Simulation summary

SnPt2SSe5 in P3m1 / DFT-HSE06 (remark: doubtful: it includes the strain energy of another functional's geometry) / formation energy: -0.42 eV/atom
Lu₂ScInGaN₅ in Imm2 / DFT (LDA) (remark: doubtful: it includes the strain energy of another functional's geometry) / formation energy: -1.34 eV/atom
Sr3Ca3Pt3Ag2Au in C2 / DFT (LDA) (remark: doubtful: it includes the strain energy of another functional's geometry) / formation energy: -0.63 eV/atom
PtPdCoNi in Imma / DFT (LDA) (remark: doubtful: it includes the strain energy of another functional's geometry) / formation energy: 0.05 eV/atom